Calculated properties

When rutile HfO2 in P42/mnm (-0.8% biaxial strain in the (001) plane) is calculated with rSCAN, the mean electron effective mass is 0.79 m_e.